First-principles data

H2O* + I* → HI* + OH* on Al/Cu-terminated η2-CuAl(001) (b < c < a setting) by harmonic transition-state theory on optB88-vdW//rev-vdW-DF2 (remark: the same calculation in rev-vdW-DF2 missed its lab check on barriers) -> log10 of the backward rate constant in site⁻¹ s⁻¹ at 300 °C and unit coverages 11.8
amorphous Ga2O3, Ga atom (bonded to 4 O; to 5 O without the defect; 3.98 Å from the defect) at an O vacancy (charge +2; the missing O was bonded to 3 Ga; nearest metals Ga at 2.4 Å, Ga at 2.5 Å, Ga at 2.7 Å, Ga at 3.1 Å and Ga at 3.7 Å) by HSE06 on r2SCAN geometries (remark: such values missed their lab check; a learned potential made the glass; includes a lasting rearrangement of the glass) -> ⁷¹Ga NMR quadrupolar coupling parameter C_Q 31.3 MHz
bcc Mo Σ5 (001) twist grain boundary containing Ni, one solute atom per 0.99 nm² by PBEsol (remark: only its sign in r2SCAN was checked against measurements) -> Rice-Wang change in work of separation per solute atom, solute at its most stable site on either fracture surface (negative if embrittling) -0.45 eV
C diffusion along the Σ5 (210)[001] symmetric tilt grain boundary in fcc Ir by r2SCAN (remark: this method missed its lab check) -> E_m of interstitial C along [001] 0.81 eV, E_m of interstitial C along [1-20] 1.39 eV
thallium-doped Si3Ge (P-4m2) containing 3.8×10²⁰ cm⁻³ of substitutional Tl_Ge (3.12% of that sublattice), ordered alloy, periodic array of neutral dopants, at the undoped r2SCAN lattice by r2SCAN (remark: not checked against measurements) -> SOC correction to E_V − E_F in a rigid-band model of the pristine host at equal hole density 0.036 eV
C-type yttrium(III) oxide, complex formed by Si incorporated on the Y sublattice and H in an interstitial position, charge +2, on the Y site with 6 O at 2.25 to 2.33 Å, atom: O with 1 H at 0.99 Å, 3 Y at 2.26 to 2.31 Å and 1 O at 2.58 Å, 1.0 Å from the defect by PBEsol ΔSCF on r2SCAN geometries (remark: such values missed their lab check) -> ΔBE(O 1s) vs. defect-free bulk 2.35 eV
Cl/Si(100)-(2×1) with Cl-Si-Si-Cl dimers, etch step (*Si)2(*SiCl)SnCl + Cl2(g) → (*Si)2SnCl2 + *SiCl2 (Cl2 breaking the Sn-Si dimer bond; Sn in place of the reacting Si atom), 1.18 nm² cell by HSE06-D3(BJ)//r2SCAN+rVV10 (remark: not checked against measurements) -> reactant adsorption energy (negative if bound) -0.23 eV, product energy relative to the separated reactants at the best site found -1.88 eV
monoclinic hafnium dioxide (space group P2_1/c), complex formed by Nb incorporated on the Hf sublattice and Si incorporated on the Hf sublattice, charge 0, C1 symmetry, atom: the defect's Si, with 4 O as neighbours by r2SCAN -> maximum eigenvalue of the atom's 3×3 on-site Hessian block (all other atoms frozen) 40.1 eV/Å², second-largest eigenvalue of the single-atom Hessian (all other atoms frozen) 37.0 eV/Å², on-site force constant along the softest direction (all other atoms fixed) 26.5 eV/Å²